First-principles data

Within SOGGA, As1 Cu1 Ga2 Se2 (010) (Cmc21) (slab thickness = 6.8 Å) is found to have an E_vac − E_CBM of 4.04 eV.
Within HSE06, Fe1 La1 O3 (11-20) (R-3c) (slab thickness = 8.2 Å) (remark: doubtful) is found to have an E_vac − E_CBM of 3.70 eV.
Within r2SCAN, a neutral I-on-vanadium antisite defect in a sheet of I4 Mg1 V1 (periodic cell with 36 atoms) is found to have an E_vac − E_CBM of 5.20 eV.
Cd1 Mg1 Te5 Zn3 (010) (Imm2) (slab thickness = 8.8 Å) was studied in HSE06, where its E_vac − E_CBM equals 3.24 eV.
Within r2SCAN, the (11-20) surface of Li6NCl3 (P-3m1) (7.2 Å film) is found to have an E_vac − E_CBM of 1.45 eV.
Within r2SCAN, alpha-cristobalite GeO2 (101) (slab thickness = 4.1 Å) is found to have an E_vac − E_CBM of 4.38 eV.
Within HISS, As2 Ga1 In3 N2 (010) (Cm) (slab thickness = 5.7 Å) is found to have an E_vac − E_CBM of 4.18 eV.
Cd1 Pb3 Sn1 Te5 (010) (Cm) (slab thickness = 9.0 Å) was studied in r2SCAN, where its E_vac − E_CBM equals 3.81 eV.
Within TASK, beta-ZnMoO4 (001) (slab thickness = 7.3 Å) is found to have an E_vac − E_CBM of 4.66 eV.
The (110) surface of cubic Ca2Sn (Fm-3m) (10.6 Å film) was studied in PBEsol, where its E_vac − E_CBM equals 2.96 eV.
A (010)-oriented film of Cd1 Ge1 N2 (thickness: approx. 14 Å, indexing: ordered cell) was studied in HSE06, where its E_vac − E_CBM equals 4.29 eV.
The (10-10) surface of ZnPbF6 (R-3) (7.6 Å film) was studied in vdW-DF2, where its E_vac − E_CBM equals 8.17 eV.
Within HSE06, B1 Ga1 P2 (11-20) (P3m1) (slab thickness = 5.2 Å) is found to have an E_vac − E_CBM of 5.00 eV.
Within r2SCAN, Al1 Ga1 P1 Sb1 (010) (Cm) (slab thickness = 6.1 Å) is found to have an E_vac − E_CBM of 4.48 eV.
As2 Ga5 P1 Sb2 (100) (I-4m2) (slab thickness = 8.2 Å) was studied in HSEsol, where its E_vac − E_CBM equals 3.91 eV.
Within LDA, Bi2 O6 Sr1 (11-20) (P-31m) (slab thickness = 11.2 Å) is found to have an E_vac − E_CBM of 6.45 eV.